Calculated properties

- Pb4Si4Ge5C3 in Imm2: PBEsol (remark: doubtful: the cell and its end members may not have kept one structure) formation energy referenced to the Amm2 phases of PbSiGe<sub>2</sub> and PbSiC<sub>2</sub> 95.36 meV per atom